crystal & space group & system & functional & remark & result \\
\hline
RuAl & Pm$\bar{3}$m & vacancy-mediated migration of titanium, begun from Ti on an Ru site and an Ru vacancy, lowest pair configuration with Ti relocated to an Al site & optB86b-vdW on r2SCAN geometries & not checked against measurements; the host rearranges differently round the pair and the lone vacancy & solute-vacancy binding energy (positive if they attract) 0.49 eV \\
*CH$_3$CH$_2$NH$_2$ → *CH$_2$CH$_2$NH$_2$ + *H on the Co/Si-terminated CoSi$_2$(110) facet & - & - & rev-vdW-DF2 & - & C-H distance in the transition state (breaking bond) 1.56 Å; magnitude of the transition state's imaginary frequency (rigid slab) 898 cm-1; net Bader charge on the adsorbate in the transition state -0.26 e; zero-point correction to the forward barrier -0.14 eV \\
Si(110):F (1 F per top Si) & - & etch step Cl2(g) → Cl (on a further Si and its neighbour Si) + Cl (on the site's own Si), with the surface's Si-Si parted (the first reaction of Cl2 near the Si-Si chain bond of (*Si)(*SiF)2SiF), 1.25 nm² slab model & transition-state theory on HSE06-D3(BJ)//r2SCAN+rVV10 & r2SCAN+rVV10 missed its lab check on barriers; a higher saddle may lie on the way; another bond may react more easily & log10 of the rate of crossing the barrier in s⁻¹ (from the gas at 1 Torr, per free site, 25 °C) -12.4; log10 of the rate of crossing the barrier in s⁻¹ (from the gas at 1 Torr, per free site, 250 °C) -6.2; log10 of the rate of crossing the barrier in s⁻¹ (from the gas at 1 Torr, per free site, 600 °C) -2.7; log10 of the rate constant of crossing the barrier in s⁻¹ (from the adsorbed state, 25 °C) -5.9; log10 of the rate constant of crossing the barrier in s⁻¹ (from the adsorbed state, 250 °C) 1.6 \\
zincblende SiC & - & nearest-neighbor $\mathrm{H_{i}}$–$\mathrm{C_{Si}}$ pair, 3C polytype, charge +1, C3v symmetry, local vibrational mode: the 2nd highest of 4, 2-fold degenerate & RPBE at r2SCAN's lattice & may lie within the host's longitudinal optical band & harmonic wavenumber (90-site cell, one k-point) 1001 cm-1 \\
gaseous SiCl2(py) & - & name: dichloro(pyridine)silicon & binary-encounter-Bethe (BEB) theory on G0W0 levels//ωB97X-D3(BJ) & not checked against measurements & total electron-impact ionization cross section at 10 eV 0.533 Å²; total electron-impact ionization cross section at 12 eV 1.72 Å²; total electron-impact ionization cross section at 15 eV 4.80 Å²; total electron-impact ionization cross section at 20 eV 10.1 Å²; total electron-impact ionization cross section at 30 eV 17.4 Å²; total electron-impact ionization cross section at 50 eV 23.0 Å² \\
underdense amorphous InGaZnO$_4$ of density 5.24 g/cm³ & - & O atom (of those within 4 Å) whose 1s level changes most at an O vacancy (charge 0) & r2SCAN with half a core hole & such values missed their lab check; a learned potential made the glass; some sites aren't minima in HSE06; some sites include a lasting rearrangement of the glass & shift of the centroid of the O K-edge absorption (relative to the same atom without the defect, mean over 33 sites) -0.02 eV; shift of the centroid of the O K-edge absorption (relative to the same atom without the defect, lowest of 33 sites) -0.40 eV; shift of the centroid of the O K-edge absorption (relative to the same atom without the defect, highest of 33 sites) 0.61 eV; scatter (1σ) of the shift of the centroid of the O K-edge absorption (over 33 sites) 0.25 eV; shift of the centroid of the O K-edge absorption (relative to the same atom without the defect, mean over the 4 sites where it's bonded to 1 Ga and 2 Zn) 0.02 eV; shift of the centroid of the O K-edge absorption (relative to the same atom without the defect, mean over the 3 sites where it's bonded to 1 Ga and 3 Zn) -0.10 eV \\
amorphous Ga-Zn oxide (Ga:Zn = 1:2) & - & O atom (bonded to 4 Zn; 3.60 Å from the defect) at interstitial H (charge +1; as a hydroxyl; nearest metals Zn at 2.3 Å, Zn at 2.4 Å, Ga at 2.5 Å, Zn at 2.5 Å and Zn at 2.5 Å) & r²SCAN & not checked against measurements; a learned potential made the glass; without the cell's charged background, about 0.2 eV higher per unit of positive charge; with the core hole its sign may differ & initial-state O 1s binding-energy shift (relative to its element's mean in the defect-free film) 0.89 eV; initial-state O 1s binding-energy shift (relative to the same atom without the defect) 0.13 eV \\
Si- and Sn-codoped o-ZrO$_2$ (Pca2₁), Si at 3.12% and Sn at 3.12% of the cation sublattice & - & σ = 0, single SQS configuration, Zr$_{30}$SiSnO$_{64}$ & HSE & not checked against measurements & mean optical permittivity 4.61 \\
GaN(10$\bar{1}$0) with each surface Ga terminated by one F and each surface N by one H & - & etch step *GaF + *NH + HCl(g) → *GaF-Cl + *NH-H (HCl splitting its H-Cl bond over GaF and NH), 0.99 nm² slab model & transition-state theory on RPBE//r2SCAN+rVV10 & not checked against measurements & log10 of the rate of crossing the barrier in s⁻¹ (from the gas at 1 Torr, per free site, 25 °C) -33.8; log10 of the rate of crossing the barrier in s⁻¹ (from the gas at 1 Torr, per free site, 250 °C) -18.3; log10 of the rate of crossing the barrier in s⁻¹ (from the gas at 1 Torr, per free site, 600 °C) -10.0 \\
Ca/Mo-codoped ZrO$_2$ in the antipolar Pbca phase, 6.25 cation% Ca and 6.25 cation% Mo & - & σ = 0, single SQS configuration, Zr$_{28}$Ca$_2$Mo$_2$O$_{64}$ & r²SCAN & not checked against measurements & energy relative to the polar Pca21 phase -5.0 meV per formula unit \\
CH$_3$OH* → CH$_2$OH* + H* on Ru(0001) precovered with 5.9 O/nm² & - & lateral cell area: 1.02 nm² & harmonic transition-state theory on rev-vdW-DF2 & this method missed its lab check on clean surfaces' barriers; the barrier may be too high, as the path starts above the reactants' lowest state & log10 of the forward rate constant in s⁻¹ (200 °C) 2.8; log10 of the forward rate constant in s⁻¹ (300 °C) 4.5; log10 of the forward rate constant in s⁻¹ (400 °C) 5.6; log10 of the backward rate constant in s⁻¹ (300 °C, per site at unit coverages) 8.4 \\
Si$_2$H$_6$(ads) → 2 SiH$_3$(ads) on TaSi$_2$(10$\bar{1}$2) (Si-terminated) with a preadsorbed Cl coverage of 9.2 nm⁻² & - & lateral cell area: 1.53 nm² & harmonic transition-state theory on rev-vdW-DF2 & this method missed its lab check on clean surfaces' barriers; the surface itself rearranges; the layer rearranges into a higher form than its reference, and a lower one may exist; the layer has a lower arrangement that the search missed; counts from the reactant's rearranged layer; the top may be too high, as its layer is in a higher form than the reactant's; may include a further rebuilding of the surface; the layer is metastable; only an estimate, as no saddle converged & log10 of the backward rate constant in s⁻¹ (300 °C, per site at unit coverages) 0.0 \\